[PBEsol + Landauer transport] Ni-decorated Σ3 (111)[1-10] STGB of BCC Mo, substituting for Mo, 2.91 solute atoms per nm² (remark: the same calculation in r2SCAN missed its lab check on pure metals' clean boundaries): specific resistance added to the clean boundary's = 0.013 fΩ m², specific resistance = 0.783 fΩ m², mean electron reflection probability = 49.5 %, Landauer conductance per area = 0.6324 ×10¹⁵ S/m²
[LAK + Landauer transport] O at the Σ5 (210)[001] symmetric tilt grain boundary of Cu (fcc), interstitial, 1.17 solute atoms per nm² (remark: the same calculation in r2SCAN missed its lab check on pure metals' clean boundaries): specific resistance added to the clean boundary's = 0.128 fΩ m², specific resistance = 0.274 fΩ m², mean electron reflection probability = 24.0 %, Landauer conductance per area = 0.8773 ×10¹⁵ S/m²